First-principles data

At the rev-vdW-DF2 level, Ag substituting for Li (14-fold site) in Li3MgAl4 (space group P-4m2) (1 in 12) shows a density of states within about 0.4 eV of the Fermi level of 0.320 states/eV per atom. According to GAM, Au4Al3 (space group I4/mmm) has a density of states within about 0.4 eV of the Fermi level of 0.228 states/eV per atom. At the r2SCAN meta-GGA level, Fe replacing Ta in tantalum disilicide (space group P3212) (1 out of 9) shows a substitution energy of 2.3 eV. At the v2-sregTM level, Cu replacing Mo in alpha-molybdenum diboride (doped with 25% copper) shows a density of states within about 0.4 eV of the Fermi level of 0.436 states/eV per atom.